1. Zr5ScN6 (space group C2/m): linear response in r2SCAN electron-phonon coupling constant λ 0.66
2. InMgLi (space group P6_3/mmc), (11-20) facet: DFT-r2SCAN γ_surf 0.7 J/m^2
3. NbZrN (space group P4/nmm), (001) facet: DFT-PBEsol γ_surf 1.9 J/m^2
4. CdBi2O2Se2 (space group P-4m2), temperature: 300: r2SCAN+rVV10 lattice thermal conductivity along [001] at 300 K obtained by solving the BTE with r2SCAN force constants 0.62 W/m-K
5. LiMg3Ga (space group Cmcm): DFT-r2SCAN ρ 2.60 g/cm3, ΔE vs. competing phases 16 meV per atom, crystal binding energy relative to isolated atoms 2.06 eV per atom, N(EF) 0.25 per eV per atom
6. ordered GaSb0.125As0.875 (space group F-43m): DFT-r2SCAN phonon thermal conductivity κph in the direction where it is highest, from the Boltzmann equation with r2SCAN at 300 K 28.13 W/m-K
7. SnIn5Sb3Te (space group P1): HSEsol net spin moment 0.0 Bohr magnetons per atom
8. Nb2Se (space group C2/m): phonons alone in r2SCAN, at 300 K mean free path of conduction electrons at 300 K with the r2SCAN meta-GGA 2.7 nm
9. Sn2Ba3 (space group P4_32_12): DFT-HSE06 lattice contribution to the a-axis thermal conductivity at 300 K (HSE06 + BTE) 0.70 W/m-K, HSE06 phonon thermal conductivity in the b direction at 300 K from Boltzmann transport theory 0.70 W/m-K, HSE06 lattice thermal conductivity κ_lat in the c direction at 300 K from the phonon Boltzmann equation 0.68 W/m-K, phonon mean free path at which the normalized cumulative κL reaches 0.5 (BTE with HSE06, T = 300 K) 16.1 nm, direction-averaged LTC in the isotopically pure limit at 300 K (phonon BTE at the HSE06 level) 0.70 W/m-K, four-phonon scattering fraction for heat-carrying phonons at 300 K (BTE, HSE06) 7.2 %
10. pyrochlore La2Ti2O7 (space group Fd-3m): DFT-HSE06 calculated minimum direct band gap 4.43 eV; vs measured: La2Ti2O7 (P21): optical gap = 4.0 eV
11. RbScO2 (space group P63/mmc): DFT-r2SCAN phonon thermal conductivity κph in the direction where it is highest, from the Boltzmann equation with r2SCAN at 300 K 10.00 W/m-K
12. PdMoZr2 (space group Fm-3m): DFT-r2SCAN ρ 8.71 g/cm3, ΔE vs. competing phases 61 meV per atom, crystal binding energy relative to isolated atoms 5.62 eV per atom, N(EF) 0.43 per eV per atom
13. MgNa2GeTe4 (space group I-42m): GIPAW in r2SCAN-L, on the structure from r2SCAN ²⁵Mg isotropic chemical shift δ_iso 41.3 ppm
14. Sc3GeSe2 (space group Immm): DFT-r2SCAN lowest principal value of ρe-ph at 300 K from r2SCAN with any correction for spin-orbit interaction 17.52 μΩ·cm
15. cubic spinel Ga2ZnO4: r2SCAN+rVV10 volume 10 Å³ per atom
16. W3TeO12 (space group P1): strained cells' levels (r2SCAN, without spin-orbit coupling) deformation potential Ξ of the conduction band 2.1 eV
17. In2AgPSe2 (space group I-4m2), element: Ag: a learned potential, harmonic, on a structure that the potential relaxed and DFT didn't MLIP-predicted lowest ω_opt(Γ) (< 0 if imaginary) 31 cm-1, highest zone-centre mode wavenumber from an ML force field neglecting LO/TO splitting 330 cm-1, lowest cell-doubling zone-boundary phonon frequency (MLIP, imaginary modes shown as negative) 22 cm-1, MLIP minimum phonon frequency ω_min (negative if imaginary, otherwise 0) 0 cm-1, phonon ω_max (MLIP) 346 cm-1, average phonon frequency from a machine-learning interatomic potential 156 cm-1
18. AuGeTe (space group Pmn2_1): optB86b-vdW volume 26 Å³ per atom
19. Pt5Mg3 (space group Cmmm): DFT-r2SCAN elastic shear modulus 74 GPa, E 193 GPa
20. Zn4Au8Sr (space group I4/mmm): DFT-r2SCAN volume 18 Å³ per atom
21. KNdC2O6 (space group Pc), (010) facet: r2SCAN+rVV10 γ_surf 1.3 J/m^2
22. ordered ZnSiSb0.5P1.5 (space group C2): Boltzmann equation in r2SCAN off-diagonal share of the lattice thermal conductivity at 300 K from r2SCAN Boltzmann transport 0.45 %, κL,max/κL,min at 300 K (r2SCAN, BTE) 1.24, minimum over directions of the lattice thermal conductivity κl at 300 K from r2SCAN Boltzmann transport 16.58 W/m-K, mean relative phonon linewidth at 300 K (BTE, r2SCAN) 0.88 %, isotropic average of the lattice thermal conductivity tensor at 300 K (Boltzmann transport, r2SCAN meta-GGA) 18.83 W/m-K
23. Fe6VGe (space group P4/mmm), (001) facet: DFT-r2SCAN γ_surf 2.0 J/m^2
24. AlMgON (space group Pca2_1): DFT-HSE06 calculated minimum direct band gap 4.34 eV, ρ 3.04 g/cm3, ΔE vs. competing phases 77 meV per atom